First-principles data

1. Li2ScYS4 [C2/m]: MACE-MPA-0 (machine-learned potential) minimum optical phonon frequency ω_min at the Γ point (imaginary modes negative) 106.2 cm^-1
2. AlGeN2 [P63/mmc], at the lattice parameters of GaGeN2: PBEsol density of electronic states g(E) within roughly 0.2 eV on either side of the Fermi level 0.388 states/eV per atom
3. InSbS4 [Cmmm]: optB88-vdW (remark: doubtful) density of electronic states g(E) within roughly 0.2 eV on either side of the Fermi level 0.216 states/eV per atom
4. Mg7Mn [Fm-3m], at the lattice parameters of Mg7Ti: WC density of electronic states g(E) within roughly 0.2 eV on either side of the Fermi level 0.690 states/eV per atom, spin polarisation near the Fermi level -37.66 %, largest local spin magnetic moment μ_spin 3.880 μB
5. Li2TaNbO6 [R3], biaxially strained by +1.5% in the (11-20) plane: HSE06@PBE calculated band-gap energy 5.35 eV
6. YGaN2 [P3m1], at 3 GPa: PBE calculated band-gap energy 0.92 eV
7. PbZnSnSe4 [I-4], uniaxial [001] strain of -2%: PBEsol strain energy per atom 0.815 meV/atom, axial stress under uniaxial loading (tensile positive) -0.379 GPa
8. Ba2HfTiO6 [Fm-3m]: MACE-MPA-0 (machine-learned potential) heat of formation -3.37 eV/atom
9. Li6MnNi2O6 [C2/c]: PBE+U largest local spin magnetic moment μ_spin 4.580 μB
10. In2GaSb3Se9, sheet: PBE calculated band-gap energy 0.74 eV
11. W2Mo2S3Te5 [Pm], biaxially strained by -3.6% in the (001) plane: rev-vdW-DF2 maximum distance from Te to its first-shell neighbors 2.731 angstrom, ε_⊥ (normal to the (001) plane) 1.854 %
12. BiScAl2O6 [I-42m]: PBEsol calculated band-gap energy 2.65 eV
13. Fe2Co6NiSi3 [I4/mmm], uniaxial [100] strain of +2%: PBE density of electronic states g(E) within roughly 0.4 eV on either side of the Fermi level 0.833 states/eV per atom, spin polarisation near the Fermi level -42.98 %, largest local spin magnetic moment μ_spin 2.731 μB
14. HfZrO4 [P21/m], biaxially strained by +1% in the (001) plane: HSE06@PBE calculated band-gap energy 6.26 eV
15. PbSnO2, sheet: GLLB-SC (remark: doubtful) electron effective mass m* 1.08 m_e
16. CoCu2 [P-3m1], pressurized to 4 GPa: PBEsol density of electronic states g(E) within roughly 0.2 eV on either side of the Fermi level 0.774 states/eV per atom, Fermi-surface average of v_F 3.947 10⁵ m/s, spin polarisation near the Fermi level -57.63 %, largest local spin magnetic moment μ_spin 1.588 μB